Simulation summary

Mn3Fe3PdNi [Cmme] was studied in PBEsol, where its energy of formation equals 0.14 eV/atom.

Sr5Bi2OS [P4/mmm] was studied in WC, where its energy of formation equals -1.74 eV/atom.

Within HSE06+D3(BJ), n-decane (C10H22) is found to have an energy of formation of -0.22 eV/atom.

Within MACE-MPA-0 (machine-learned potential), Au6Ag5 [Immm] is found to have an energy of formation of -0.01 eV/atom.

CrNbO3 [R-3] was studied in WC (remark: doubtful: it includes the strain energy of another functional's geometry), where its energy of formation equals -2.15 eV/atom.

Ga4Al3N2As5 [Imm2] was studied in r2SCAN, where its energy of formation equals -0.39 eV/atom.

Pb2SnZn2Se5 [I4mm] was studied in PBEsol, where its energy of formation equals -0.37 eV/atom.

Within BEEF-vdW, Ag2IrBr6 [R-3] is found to have an energy of formation of -0.47 eV/atom.